Calculated properties

When PdZr6Sb2 in P-62m, #189 is calculated with phonons alone in PBEsol, at 300 K, the mean free path of electrons at 300 K is 4.1 nm. When half-Heusler MgPdSb in F-43m is calculated with phonons alone in PBEsol, at 300 K, the mean free path of electrons at 300 K is 11.7 nm. When Zr4RhCu in I422 is calculated with phonons alone in PBEsol, at 300 K, the mean free path of electrons at 300 K is 1.5 nm. When InZr4C3 in R-3m, #166 is calculated with phonons alone in PBEsol, at 300 K, the mean free path of electrons at 300 K is 13.3 nm. We ran phonons alone in PBEsol, at 300 K on PdAl2 in Fm-3m and found that its mean free path of electrons at 300 K is 13.4 nm. When CsCl-type Mg0.5Hg0.5 is calculated with phonons alone in PBEsol, at 300 K, the mean free path of electrons at 300 K is 12.7 nm. We ran phonons alone in PBEsol, at 300 K on AlB2-type VB2 in P6/mmm, #191 and found that its mean free path of electrons at 300 K is 10.0 nm. We ran phonons alone in PBEsol, at 300 K on CaRhH3 in Pm-3m and found that its mean free path of electrons at 300 K is 58.8 nm. When Ti2NH in P21/m, #11 is calculated with phonons alone in PBEsol, at 300 K, the mean free path of electrons at 300 K is 12.5 nm. When AlAcGe2 in P-3m1, #164 is calculated with phonons alone in PBEsol, at 300 K, the mean free path of electrons at 300 K is 5.1 nm. We ran phonons alone in PBEsol, at 300 K on Ti2Sc2ON3 in R-3m, #166 and found that its mean free path of electrons at 300 K is 4.7 nm. We ran phonons alone in PBEsol, at 300 K on Ni6NbSb in P-6m2, #187 and found that its mean free path of electrons at 300 K is 5.1 nm.